Formula	Symmetry	Case	Theory	Remark	Result
Se1 Si1 U1	I4/mmm	(100) face, slab thickness = 3.9 Å	LDA	-	calculated band gap 0.00 eV
fluorite-type PtAl2	Fm-3m	Mn_{Pt}, site fraction 1/8	r2SCAN	-	mean density of states in a window of roughly ±0.4 eV centred on EF 0.415 states/eV per atom; spin polarization P close to the Fermi level -7.06 %; net spin magnetic moment per cell 2.902 Bohr magnetons; largest atomic spin magnetic moment 3.074 Bohr magnetons
Ga5 Pt1 Sc3	P-62m	Ga_{Sc}^{0}, 27-atom supercell, referenced to the pure elements	PBEsol	-	E_f 2.23 eV
Sr5MgIn4	P4/mmm	(110) surface, 5.7 Å film	HSE06	doubtful: it includes the strain energy of another functional's geometry	surface formation energy 0.54 J m-2
W3B2	P4/mbm	neutral W vacancy (6-fold site), 30-atom cell	MS0	-	mean density of states in a window of roughly ±0.4 eV centred on EF 0.406 states/eV per atom
2H-WSe2	P63/mmc	Rh substituting for W, 25% Rh	GFN1-xTB (tight binding)	doubtful: it relaxed to a cell whose proportions differ from the given one's by over 8%	calculated gap between the highest occupied and lowest unoccupied levels 0.000 eV
Ba3 Pt3 Sr1	R-3	-	SG4	doubtful: it includes the strain energy of another functional's geometry	formation energy per atom -0.53 eV per atom
NiAs-type SnCu	P63/mmc	-	HSE06	-	mean density of states in a window of roughly ±0.4 eV centred on EF 0.271 states/eV per atom
CaRhNiSi2	I-4m2	-	HSE06	-	calculated band gap 0.00 eV
La2Pt3PdSn2	P3m1	(11-20) surface, 6.9 Å film	AM05	-	mean density of states in a window of roughly ±0.2 eV centred on EF 0.627 states/eV per atom
ZrNi2Cu3	Cmmm	-	PBEsol	-	average volume per atom 12.9 Å^3/atom
B1 Cr1 W1	Pnma	-	r²SCAN+rVV10	-	mean density of states in a window of roughly ±0.4 eV centred on EF 0.606 states/eV per atom
B4 Ir3 Zr1	P6_3/m	O_{B} (6-fold site), site fraction 1/16	r2SCAN	-	a-axis length 7.576 Å; lattice parameter c 3.577 Å; mean distance between the dopant and its 6 nearest neighbours 2.249 Å; change in cell volume per atom 1.030 %
C3 Hf2 Zr2	P-1	V_{C}^{0} (next to 4 Hf and 2 Zr), 28-atom supercell, referenced to the pure elements	r2SCAN	-	E_f 2.19 eV
Au2 La1 Ni1	Cmcm	(001) face, slab thickness = 3.7 Å	PET-OMat-S (machine-learned potential)	-	surface formation energy 1.12 J m-2
Be1 Os1 Si1	I4mm	(100) face, slab thickness = 8.9 Å	PBEsol+SOC	doubtful: it includes the strain energy of another functional's geometry	surface formation energy 3.16 J m-2
Ni3In	P63/mmc	-	WC	-	mean density of states in a window of roughly ±0.4 eV centred on EF 1.169 states/eV per atom; spin polarization P close to the Fermi level -19.40 %; largest atomic spin magnetic moment 0.165 Bohr magnetons
ordered Sc0.6In0.2Ga0.2N	R3m	V_{N}^{0} (site 4 of 5), 40-atom supercell, referenced to the pure elements	r²SCAN+D3(BJ)-ATM	doubtful: it includes the strain energy of another functional's geometry	E_f 3.04 eV
Ba1 Ni1 O4 Pd1	Imma	Sr_{Ba}, site fraction 1/4	PBEsol	doubtful: the moment doesn't fit the electron count, so bands are partly filled on this k-mesh	net spin magnetic moment per cell 7.866 Bohr magnetons; largest atomic spin magnetic moment 1.435 Bohr magnetons
Mg4Pt2Ag	R-3m	Cd substituting for Ag, 1 in 4	HSE06	doubtful: it includes the strain energy of another functional's geometry	substitution energy E_sub 0.05 eV
Nb2 Ru1	-	(001) film, ~10 Å thick, outermost Nb replaced by V	r2SCAN	-	WF 3.86 eV
Ir1 Sn2	Fm-3m	Sc_{Ir}, site fraction 1/8	HSEsol	-	mean density of states in a window of roughly ±0.4 eV centred on EF 0.342 states/eV per atom
Fe2 Ge1 P1 Y1	I4mm	-	SevenNet-0 (machine-learned potential)	-	softest optical mode frequency at q = 0 (negative if unstable) 113.0 1/cm
La6 Pt1 Se5	C2/m	(010) face, slab thickness = 12.8 Å	PBEsol	-	WF 2.69 eV
Bi2 O2 Sr2 Te3	C2/m	(010) face, slab thickness = 8.5 Å	PBEsol	-	valence band maximum below the vacuum level 4.30 eV
SrPdGe3	Fmm2	-	PBEsol	-	average volume per atom 20.2 Å^3/atom
Ag1 Sc1 Se1 Sr1 Te2	Cmcm	O_{i}^{0}, 36-atom simulation cell	SCAN+rVV10	-	calculated largest energy gap near the Fermi level 1.108 eV; calculated gap between the highest occupied and lowest unoccupied levels 1.108 eV
Ge2 N2 O1	Cmc2_1	-	r²SCAN+D3(BJ)-ATM	-	calculated largest energy gap near the Fermi level 3.442 eV; calculated gap between the highest occupied and lowest unoccupied levels 3.442 eV
Co1 Cr1 Mn2	P4/mmm	(110) face, slab thickness = 6.0 Å	optPBE-vdW	doubtful: it includes the strain energy of another functional's geometry	surface formation energy 2.56 J m-2
Al1 As1 Ga1 In1 Sb2	P1	-	HSE06	-	calculated band gap 1.03 eV
Bi1 Cl1 O2 Pb1	Cmcm	(110) face, slab thickness = 5.1 Å	r2SCAN	-	electron affinity 2.28 eV
Co2 Li3 Ti3	P-62m	-	MACE-MPA-0 (machine-learned potential)	-	average volume per atom 14.9 Å^3/atom